Compound	Symmetry	Case	Method	Remark	Result
CsRb2Br3	P-3m1	-	DFT-PBEsol	-	lowest optical phonon at the zone centre (negative if imaginary) 41.86 cm⁻¹; mean electronic relative permittivity 2.616; long-wavelength refractive index (mean over directions) 1.617; birefringence (extraordinary less ordinary index) 0.002
FeRh2In	P4/mmm	6 GPa	DFT-PBEsol	-	lowest optical phonon at the zone centre (negative if imaginary) 143.2 cm⁻¹
ε-Au3In	-	under biaxial strain of -0.75% in the (001) plane	DFT-r2SCAN	-	lowest optical phonon at the zone centre (negative if imaginary) 37.54 cm⁻¹
FeNi2MgN	P4/mmm	-	DFT-r2SCAN	-	lowest optical phonon at the zone centre (negative if imaginary) 137.3 cm⁻¹
BaHgGa2Al	I-4m2	on the lattice of BaZnGa2Al	PET-MAD-S 1.6 (machine-learned potential)	-	lowest optical phonon at the zone centre (negative if imaginary) 51.13 cm⁻¹
RbZnAs	P6_3/mmc	-	PET-OMat-S (machine-learned potential)	-	lowest optical phonon at the zone centre (negative if imaginary) 41.41 cm⁻¹
CMo2	P-3m1	+1.5% biaxial strain in the (10-10) plane	AM05	-	lowest optical phonon at the zone centre (negative if imaginary) 189.6 cm⁻¹
HfTi3Mo2Pt2	I4mm	+2.4% biaxial strain in the (110) plane	PET-OMat-S (machine-learned potential)	-	lowest optical phonon at the zone centre (negative if imaginary) 63.65 cm⁻¹
MgMnC2O6	R-3	under biaxial strain of -0.5% in the (10-10) plane	DFT-r2SCAN	-	lowest optical phonon at the zone centre (negative if imaginary) 177.5 cm⁻¹
Al2Se2S	Cm	-	HSE06+D3(BJ)	-	lowest optical phonon at the zone centre (negative if imaginary) 57.67 cm⁻¹
CuSbN2	I-42d	-	DFT-PBEsol	metallic, and in good metals electrons carry most of the heat; the lattice part leaves out scattering by electrons, so may be too high	lowest optical phonon at the zone centre (negative if imaginary) 74.39 cm⁻¹; mean lattice thermal conductivity at 300 K 5.225 W/(m K); lattice thermal conductivity across the c axis at 300 K 4.827 W/(m K); lattice thermal conductivity along the c axis at 300 K 6.021 W/(m K); mean lattice thermal conductivity at 300 K with a single isotope of each element 5.243 W/(m K)
TaRu3Al2	Cmmm	-	DFT-HSE06	-	lowest optical phonon at the zone centre (negative if imaginary) 121.8 cm⁻¹
SbSeCl	P6_3mc	-	r²SCAN+D3(BJ)	-	lowest optical phonon at the zone centre (negative if imaginary) 23.12 cm⁻¹
MnAlSn	Pnma	-	DFT-PBEsol	-	lowest optical phonon at the zone centre (negative if imaginary) 95.50 cm⁻¹
Cs2Ga2As2O	C2/m	-	PBE0	-	lowest optical phonon at the zone centre (negative if imaginary) 47.00 cm⁻¹
HfV2Al4	I4/mmm	-	DFT-r2SCAN	-	lowest optical phonon at the zone centre (negative if imaginary) 106.9 cm⁻¹
Ba4N2HCl	R-3m	at the lattice parameters of Sr4N2HCl	r²SCAN+D3(BJ)-ATM	-	lowest optical phonon at the zone centre (negative if imaginary) 38.43 cm⁻¹
Y2Ru2Zn	Immm	+3.6% [010]/[100] shear strain	DFT-r2SCAN	-	lowest optical phonon at the zone centre (negative if imaginary) 103.9 cm⁻¹
CaPd3B	P4mm	-	DFT-PBEsol	-	lowest optical phonon at the zone centre (negative if imaginary) 114.5 cm⁻¹
BiSb3O8	C2	-	DFT-PBEsol	-	lowest optical phonon at the zone centre (negative if imaginary) 58.63 cm⁻¹; mean electronic relative permittivity 5.564; long-wavelength refractive index (mean over directions) 2.359
Pb2MgN6C6O6	R-3	at the lattice parameters of Ba2MgN6C6O6	DFT-PBEsol	-	lowest optical phonon at the zone centre (negative if imaginary) 38.82 cm⁻¹
Li2MgHgBi2	P-4m2	-	DFT-PBEsol	-	lowest optical phonon at the zone centre (negative if imaginary) 20.19 cm⁻¹
Pd7In	I4/mmm	-	GFN1-xTB (tight binding)	-	lowest optical phonon at the zone centre (negative if imaginary) 75.74 cm⁻¹
Pt2Pd3	I4/mmm	under biaxial strain of +1.5% in the (110) plane	EAM (force field)	-	lowest optical phonon at the zone centre (negative if imaginary) 56.34 cm⁻¹
Ca2O2Cl3	C2/m	-	DFT-PBEsol	-	lowest optical phonon at the zone centre (negative if imaginary) 84.09 cm⁻¹
MgCd2O3	P-3m1	under biaxial strain of -1.5% in the (0001) plane	DFT-PBEsol	-	lowest optical phonon at the zone centre (negative if imaginary) 95.79 cm⁻¹; mean lattice thermal conductivity at 300 K 6.481 W/(m K); lattice thermal conductivity across the c axis at 300 K 6.830 W/(m K); lattice thermal conductivity along the c axis at 300 K 5.784 W/(m K); mean lattice thermal conductivity at 300 K with a single isotope of each element 6.596 W/(m K)
SrPtNi	Imma	-	DFT-r2SCAN	-	lowest optical phonon at the zone centre (negative if imaginary) 86.65 cm⁻¹
SnGe4	R3m	-0.8% [0001] uniaxial strain	DFT-r2SCAN	-	lowest optical phonon at the zone centre (negative if imaginary) 39.33 cm⁻¹
NaLaSn2O6	R3	-	HSE12s	doubtful	lowest optical phonon at the zone centre (negative if imaginary) -48.42 cm⁻¹
W2Ti2Si3Ge	Pm	-	DFT-PBEsol	-	lowest optical phonon at the zone centre (negative if imaginary) 74.33 cm⁻¹; electron-phonon coupling constant λ 0.338; electrons' mean free path at 300 K 7.893 nm
Cs3RbAu2P2	Pm	-	DFT-HSE06	-	lowest optical phonon at the zone centre (negative if imaginary) 22.85 cm⁻¹
LiFe2IO6	R3	-	DFT-PBEsol	-	lowest optical phonon at the zone centre (negative if imaginary) 125.5 cm⁻¹